Crystal & Space group & System & Method & Computed band gap [eV] \\
\hline
tetragonal Ba2MgS2I2 & I4/mmm & - & r²SCAN & 2.79 \\
MgNb2Ni3 & P4/mmm & +1.6% biaxial strain in the (001) plane, other dimensions held & r2SCAN+rVV10 & 0.00 \\
calcite-type magnesium carbonate & - & under uniaxial strain of -3% in the [1-100] direction & HSE06 & 7.06 \\
tetragonal MgGa2SiAs4 & I-42m & - & r²SCAN & 1.19 \\
La2AgCu & P4/mmm & - & r²SCAN & 0.00 \\
hexagonal WZrGe2 & P-6m2 & - & optB88-vdW & 0.00 \\
tetragonal CaAg2Ge2 & I4/mmm & - & LAK & 0.00 \\
monoclinic Rb3BAs2 & C2/c & P = 3 GPa & MS0 & 2.09 \\
trigonal Cd4Zn2Se5Te & P3m1 & P = 0.5 GPa & evGW0@r2SCAN & 0.98 \\
monoclinic CsKAg2ZrS4 & P2 & (010) biaxial strain, ε = -1.2% & r2SCAN+D3(BJ)-ATM & 2.45 \\
orthorhombic ordered Hf0.5Ti0.5Nb4 & Cmmm & (010) biaxial strain, ε = +1.5% & HSE06 & 0.00 \\
SnPtS4 & P-3m1 & +1.5% uniaxial strain along [1-100] & SCAN0 & 2.34 \\
B19 TiPd & Pmma & (100) biaxial strain, ε = +2.4% & HSE06 & 0.00 \\
TiRhCuSn & F-43m & - & HSE06 & 0.30 \\
tetragonal BeZn3S4 & P-4m2 & - & HSE06 & 3.89 \\
zincblende cobalt mononitride & - & under uniaxial strain of -3% in the [110] direction & rSCAN & 0.00 \\